Calculated properties

## CrMoPAs3 (space group Cm)
PET-OMat-S (machine-learned potential) results
remark: without LO-TO splitting
maximum zone-center phonon frequency (no LO-TO splitting): 365 cm^-1

## RbVBr3 (space group P63/mmc), +0.75% uniaxial strain parallel to [1-100]
DFT (PBEsol) results
largest on-site spin moment: 2.590 μB
energy relative to the unstrained structure: 0.112 meV per atom
uniaxial stress (tension positive): 0.191 GPa
measured: unstrained RbVBr3 (P63/mmc): ordered moment 1.53 μB (for V, neutron diffraction)

## GdPd2Si2 (space group I4/mmm), -4.5% uniaxial strain along [001]
CHGNet 0.3.0 (machine-learned potential) results
energy relative to the unstrained structure: 5.595 meV per atom
uniaxial stress (tension positive): -2.458 GPa

## Ag4SeF2 (space group P2/m)
HSE06 hybrid DFT results
density of states within about 0.2 eV of the Fermi energy: 0.091 states/eV per atom